Simulation summary

Ni_Ru at the RuAl(110)/α-quartz SiO2(0001) coincidence interface with O-terminated SiO2, most stable site, solute coverage 1 atom per 1.26 nm², 10:6 coincidence cell, 0° rotation, SiO2 strained 1.1% and -1% by r2SCAN meta-GGA (remark: an idealized interface, with no sites tried inside the SiO2; the partner has distorted; the host has moments that may be an artifact; the interface was relaxed in a higher electronic state) => shortest Ni-O distance from the solute 1.98 Å, shortest Ni-Al distance from the solute 2.43 Å, shortest Ni-Ru distance from the solute 2.48 Å, QTAIM charge of the Ni solute -0.59 e, Hirshfeld magnetic moment of the Ni solute 0.11 μB, Ni solute Voronoi volume 15.1 Å3